Simulation summary

HSE06 hybrid DFT gives V substituting for W (15-fold site) in W3FeB3 (Cmcm) (1 in 18) a near-Fermi-level density of states (DOS, window half-width ≈ 0.4 eV) of 0.377 states/eV per atom. r2SCAN meta-GGA predicts that a neutral vacant selenium site (next to 3 Mn) in SrCuMnSe₃ (P2₁/m, monoclinic) (24-atom cell) has a near-Fermi-level density of states (DOS, window half-width ≈ 0.4 eV) of 0.360 states/eV per atom, a DOS spin polarization near EF of 75.82 %, a net spin magnetization integrated over the cell of 18.1 Bohr magnetons and a maximum local spin moment of 4.330 Bohr magnetons. HSE06 hybrid DFT predicts that Ca substituting for Yb in YbPdCu4 (F-43m) (1 in 4) has a near-Fermi-level density of states (DOS, window half-width ≈ 0.4 eV) of 0.264 states/eV per atom. r2SCAN meta-GGA predicts that TaMoCuAl₈ (Cm, monoclinic) (remark: doubtful: the average over energy may be far from the value at the Fermi level itself, and can even change the other way) has a near-Fermi-level density of states (DOS, window half-width ≈ 0.4 eV) of 0.224 states/eV per atom. r2SCAN meta-GGA predicts that a neutral native gold interstitial in NbAu₂Ag (Cm, monoclinic) (36-atom cell) has a near-Fermi-level density of states (DOS, window half-width ≈ 0.4 eV) of 0.469 states/eV per atom. r2SCAN meta-GGA gives Ta (Im3̄m, cubic) a near-Fermi-level density of states (DOS, window half-width ≈ 0.4 eV) of 1.260 states/eV per atom. r2SCAN+SOC predicts that Ti3NbC2N2 (Pm) has a near-Fermi-level density of states (DOS, window half-width ≈ 0.4 eV) of 0.348 states/eV per atom. AM05 predicts that a silver substitutional on palladium (site 3 of 3) in FePd₃ (C2/m, monoclinic) (1 in 24) has a near-Fermi-level density of states (DOS, window half-width ≈ 0.4 eV) of 0.868 states/eV per atom, a DOS spin polarization near EF of -43.79 %, a net spin magnetization integrated over the cell of 32.99 Bohr magnetons and a maximum local spin moment of 3.334 Bohr magnetons. DFT (PBEsol) gives a neutral oxygen interstitial in TaCuAl₆ (P4/mmm, tetragonal) (32-atom cell) a near-Fermi-level density of states (DOS, window half-width ≈ 0.4 eV) of 0.460 states/eV per atom. BLYP gives a lithium substitutional on iridium in B2 IrAl (Pm3̄m, cubic) (1 in 16) a near-Fermi-level density of states (DOS, window half-width ≈ 0.4 eV) of 0.192 states/eV per atom. mBEEF gives TaNbMo₅P₇ (P3m1, trigonal) a near-Fermi-level density of states (DOS, window half-width ≈ 0.4 eV) of 0.417 states/eV per atom. optB88-vdW predicts that an indium substitutional on platinum in NbPt₂ (Immm, orthorhombic) (1 in 18) has a near-Fermi-level density of states (DOS, window half-width ≈ 0.4 eV) of 0.553 states/eV per atom. r2SCAN+SOC gives a neutral tantalum antisite on the niobium site in ordered Ta₀.₅Nb₀.₅Mo₃ (P4/mmm, tetragonal) (32-atom cell) a near-Fermi-level density of states (DOS, window half-width ≈ 0.4 eV) of 0.489 states/eV per atom. r2SCAN meta-GGA gives Co substituting for Fe in FeB (Cmcm) (1 in 12) a near-Fermi-level density of states (DOS, window half-width ≈ 0.4 eV) of 0.485 states/eV per atom, a DOS spin polarization near EF of -48.34 %, a net spin magnetization integrated over the cell of 21.91 Bohr magnetons and a maximum local spin moment of 2.131 Bohr magnetons. HISS predicts that Ge substituting for As in LaPtAs (P63/mmc) (1 in 12) has a near-Fermi-level density of states (DOS, window half-width ≈ 0.4 eV) of 0.144 states/eV per atom. HISS predicts that a neutral palladium antisite on the zirconium site in Zr₂PdSi₂ (P4/mbm, tetragonal) (40-atom cell) (remark: doubtful: the average over energy may be far from the value at the Fermi level itself, and can even change the other way) has a near-Fermi-level density of states (DOS, window half-width ≈ 0.4 eV) of 0.286 states/eV per atom. HSE06 hybrid DFT predicts that a neutral native antimony interstitial in BaMoSbO₆ (P312, trigonal) (27-atom cell) has a near-Fermi-level density of states (DOS, window half-width ≈ 0.4 eV) of 0.007 states/eV per atom. HSEsol gives an oxygen substitutional on boron in CrB-type NiB (1 in 12) a near-Fermi-level density of states (DOS, window half-width ≈ 0.4 eV) of 0.215 states/eV per atom. AM05 predicts that CuNiZn₂Ge (P2/m, monoclinic) has a near-Fermi-level density of states (DOS, window half-width ≈ 0.4 eV) of 0.283 states/eV per atom. HSE06 hybrid DFT predicts that a neutral Pd vacancy (site 1 of 2) in Pd3Au12In (P4/mmm) (32-atom cell) has a near-Fermi-level density of states (DOS, window half-width ≈ 0.4 eV) of 0.239 states/eV per atom. rVV10 predicts that a niobium substitutional on tantalum (next to 4 S and 2 Se) in Ta₃MoS₆Se₂ (Imm2, orthorhombic) (1 in 6) has a near-Fermi-level density of states (DOS, window half-width ≈ 0.4 eV) of 0.570 states/eV per atom. DFT-LDA gives Mo2AlC (R3m) a near-Fermi-level density of states (DOS, window half-width ≈ 0.4 eV) of 0.590 states/eV per atom. DFT-LDA gives Ag₄GeSb₃Te₈ (R3̄m, rhombohedral) a near-Fermi-level density of states (DOS, window half-width ≈ 0.4 eV) of 0.314 states/eV per atom. r2SCAN meta-GGA predicts that a cerium substitutional on titanium in rock-salt TiN (Fm3̄m, cubic) (1 in 16) has a near-Fermi-level density of states (DOS, window half-width ≈ 0.4 eV) of 0.414 states/eV per atom.